When Y₁₃Li₃O₁₀N₆ (R3m) is calculated with r²SCAN, the net magnetization is 0.0 Bohr magnetons per atom.
When Sb₈Te₉ (P3̄m1) is calculated with rev-vdW-DF2, the net magnetization is 0.0 Bohr magnetons per atom.